Calculated properties

EuBi3O4Cl4 (space group Pmm2) by r²SCAN+rVV10 → shortest Bi–O bond length 2.26 Å, shortest Eu–O bond length 2.36 Å, shortest Eu–Cl bond length 2.92 Å, shortest Bi–Cl bond length 3.08 Å
Y4HfP5 (space group I4/mmm) by r2SCAN → shortest Hf–P bond length 2.64 Å, shortest Y–P bond length 2.75 Å